Computed values

When a C atom (bonded to 2 H and C, and to Rh of the surface; one of 2 alike) of intact adsorbed C2H4 on bare Rh(111) surface (surface coverage 1.01 nm⁻²) is calculated with r²SCAN ΔSCF on r²SCAN+rVV10 geometries (remark: not checked against measurements), the C 1s core-level shift (CLS) referenced to C with 2 H and one C as neighbors in the free C₂H₄ molecule, with the surface's pre-adsorption work function added is -1.91 eV, the C 1s BE shift due to initial-state effects (reference: C attached to 2 H and one other C in an isolated C₂H₄ molecule, after addition of the work function of the surface without adsorbate) is 1.53 eV and the ΔBE_final-state(C 1s) relative to C bonded to 2 H and C in C₂H₄(g) after adding Φ of the adsorbate-free surface is -3.44 eV.